Calculated properties

- LaCoGe (space group P4/nmm): PBEsol bulk modulus 69 GPa
- Rb5Ba3WSb3O16 (space group #1): r2SCAN bulk modulus 40 GPa
- KNi2P4 (space group #139): r2SCAN bulk modulus 101 GPa
- NaSrAlH2F4 (space group #143): r2SCAN+rVV10 bulk modulus 33 GPa
- CaNi3O6 (space group #176): r2SCAN+U bulk modulus 120 GPa
- LaY2S4 (space group #63): r2SCAN bulk modulus 78 GPa
- Li5Ta6Se12 (space group #58): r2SCAN bulk modulus 69 GPa
- Cs6GaAl3As2Se6 (space group #4): r2SCAN+rVV10 bulk modulus 21 GPa